DFT results

Crystal  System  Theory  Remark  Solute segregation energy, referenced to a substitutional site in bulk TiSi₂ (negative values favour segregation) [eV]
Mo on the Si site at the (131) twin boundary in C54 TiSi₂  substituting on the most open Si site, one solute atom per 0.73 nm², with a the shortest axis and c the longest  DFT-r2SCAN  not checked against measurements  -0.74